First-principles data

Formula  Case  Functional  Remark  log₁₀ kub (s⁻¹), upper bound at T = 300 °C and p(N₂) = 100 Pa
gas-phase reaction SiI3CH3 → CH3 + SiI3  -  a collision-limit estimate on PBE0-D3(BJ) with Lindemann falloff  not checked against measurements  -12.4
gas-phase reaction IrCl(CO)3 → Ir(CO)3 + Cl  -  a collision-limit estimate on ωB97M(2)//PBE0-D3(BJ) with Lindemann falloff  not checked against measurements  -18.9
the gas-phase reaction SiHCl3 → SiCl3 + H  -  a collision-limit estimate on ωB97M-V//PBE0-D3(BJ) with Lindemann falloff  not checked against measurements  -19.6
gas-phase reaction Hdmap → CH3NCH2CH(CH3)OH + CH3  Hdmap: 1-dimethylamino-2-propanol  a collision-limit estimate on PBE0-D3(BJ) with Lindemann falloff  not checked against measurements  -8.9